With HSE06+D3(BJ), we obtain for MgGa2Te4 [R-3m] an elastic constant C13 of 14.76 GPa, an elastic constant C33 of 62.28 GPa, an elastic constant C44 of 14.70 GPa and a Poisson's ratio (Hill average) of 0.271.
Calculations on KLuPo2 [P6_3/mmc] with DFT (PBEsol) yield an elastic constant C13 of 16.02 GPa, an elastic constant C33 of 45.70 GPa, an elastic constant C44 of 16.59 GPa, a Poisson's ratio (Hill average) of 0.251, a longitudinal speed of sound in a polycrystal of 2.588 km/s and a transverse speed of sound in a polycrystal of 1.492 km/s.
With DFT (PBEsol), we obtain for Mg2AuNi [P4/mmm] an elastic constant C13 of 95.84 GPa, an elastic constant C33 of 108.4 GPa, an elastic constant C44 of 75.17 GPa, a Drude plasma energy (mean over directions) of 6.975 eV, a Drude plasma energy (in the basal plane) of 6.920 eV and a Drude plasma energy (along c) of 7.084 eV.
Calculations on Ba3Sc2WO9 [P-3m1] with DFT (PBEsol) yield an elastic constant C13 of 84.46 GPa, an elastic constant C33 of 263.3 GPa, an elastic constant C44 of 88.19 GPa, a Poisson's ratio (Hill average) of 0.245, a longitudinal speed of sound in a polycrystal of 6.256 km/s and a transverse speed of sound in a polycrystal of 3.637 km/s.
With r2SCAN meta-GGA, we obtain for FrScO2 [I-42d] an elastic constant C13 of 41.08 GPa, an elastic constant C33 of 59.03 GPa, an elastic constant C44 of 10.82 GPa, a Poisson's ratio (Hill average) of 0.365, a longitudinal speed of sound in a polycrystal of 3.499 km/s and a transverse speed of sound in a polycrystal of 1.614 km/s.
With HSE06 hybrid DFT, we obtain for MoNi2Ru [P4/mmm] an elastic constant C13 of 202.5 GPa, an elastic constant C33 of 371.2 GPa, an elastic constant C44 of 159.8 GPa, a Poisson's ratio (Hill average) of 0.324, a longitudinal speed of sound in a polycrystal of 6.261 km/s and a transverse speed of sound in a polycrystal of 3.194 km/s.
With DFT (PBEsol), we obtain for VMo3 [P4/mmm] an elastic constant C13 of 158.5 GPa, an elastic constant C33 of 474.4 GPa, an elastic constant C44 of 92.29 GPa, a Drude plasma energy (mean over directions) of 7.473 eV, a Drude plasma energy (in the basal plane) of 7.472 eV and a Drude plasma energy (along c) of 7.475 eV.
With DFT (PBEsol), we obtain for Lu2SbTe [R3m] an elastic constant C13 of 51.31 GPa, an elastic constant C33 of 118.1 GPa, an elastic constant C44 of 53.77 GPa, a Drude plasma energy (mean over directions) of 3.092 eV, a Drude plasma energy (in the basal plane) of 3.507 eV and a Drude plasma energy (along c) of 2.019 eV.
Calculations on Na2LiP [P6_3/mmc] with DFT (PBEsol) yield an elastic constant C13 of 12.21 GPa, an elastic constant C33 of 57.21 GPa, an elastic constant C44 of 19.75 GPa, a Poisson's ratio (Hill average) of 0.200, a longitudinal speed of sound in a polycrystal of 5.885 km/s and a transverse speed of sound in a polycrystal of 3.605 km/s.
With HISS, we obtain for TiIn3 [I4/mmm] an elastic constant C13 of 44.55 GPa, an elastic constant C33 of 150.0 GPa, an elastic constant C44 of 42.04 GPa, a Poisson's ratio (Hill average) of 0.273, a longitudinal speed of sound in a polycrystal of 4.388 km/s and a transverse speed of sound in a polycrystal of 2.454 km/s.
With HSEsol, we obtain for In3GaSb4 [P-4m2] an elastic constant C13 of 38.32 GPa, an elastic constant C33 of 75.62 GPa, an elastic constant C44 of 34.30 GPa, a Poisson's ratio (Hill average) of 0.275, a Vickers hardness (empirical estimate) of 4.038 GPa and a longitudinal speed of sound in a polycrystal of 3.862 km/s.
With DFT (PBEsol), we obtain for CsKMgSe2 [I-4m2] an elastic constant C13 of 7.82 GPa, an elastic constant C33 of 21.24 GPa, an elastic constant C44 of 1.84 GPa, a median energy of the optical transitions of 4.865 eV, a Poisson's ratio (Hill average) of 0.356 and a longitudinal speed of sound in a polycrystal of 2.531 km/s.
Calculations on TiSiC2 [P63mc] with DFT (PBEsol) yield an elastic constant C13 of 128.6 GPa, an elastic constant C33 of 248.1 GPa, an elastic constant C44 of 53.78 GPa, a Poisson's ratio (Hill average) of 0.320, a longitudinal speed of sound in a polycrystal of 8.958 km/s and a transverse speed of sound in a polycrystal of 4.608 km/s.
Calculations on Be3MgS2Se2 [R3m] with DFT (PBEsol) yield an elastic constant C13 of 36.91 GPa, an elastic constant C33 of 171.4 GPa, an elastic constant C44 of 19.41 GPa, a Poisson's ratio (Hill average) of 0.303, a longitudinal speed of sound in a polycrystal of 6.034 km/s and a transverse speed of sound in a polycrystal of 3.206 km/s.
Calculations on Zn2SiO4 [P-3m1] with SOGGA yield an elastic constant C13 of 99.58 GPa, an elastic constant C33 of 332.4 GPa, an elastic constant C44 of 52.45 GPa, a Poisson's ratio (Hill average) of 0.375, a longitudinal speed of sound in a polycrystal of 6.205 km/s and a transverse speed of sound in a polycrystal of 2.774 km/s.
With DFT (PBEsol), we obtain for Mo2RhNi [P4/mmm] an elastic constant C13 of 212.6 GPa, an elastic constant C33 of 413.7 GPa, an elastic constant C44 of 170.8 GPa, a Poisson's ratio (Hill average) of 0.304, a longitudinal speed of sound in a polycrystal of 6.416 km/s and a transverse speed of sound in a polycrystal of 3.407 km/s.